Calculated properties

crystal & space group & method & result \\
\hline
GaSI & Pnnm & derived from G0W0 from r²SCAN & calculated minimum direct G0W0 band gap without excitonic effects 2.75 eV \\
tetragonal Co1 Ga1 Zn1 & P4/nmm & r2SCAN & incompressibility 136 GPa \\